| crystal | space group | system | functional | nearest-neighbor B-O distance (charge state +5) [Å] |
|---|---|---|---|---|
| α-alumina | R-3c, no. 167 | B substituting for O (BO) | HSE06 | 1.27 |